Calculated properties

We ran HSE06 at r2SCAN's lattice on the beryllium-chlorine pair (Be<sub>Ga</sub>–Cl<sub>O</sub>) in monoclinic gallium oxide (C1-symmetric configuration at the Ga (CN 4) and O (CN 3) positions, charge +2) (remark: the ground state's spin is unsure) and found that its average distance between the defect Be atom and 3 neighboring O atoms is 1.594 Å and its Cl–O bond length at the defect is 1.656 Å.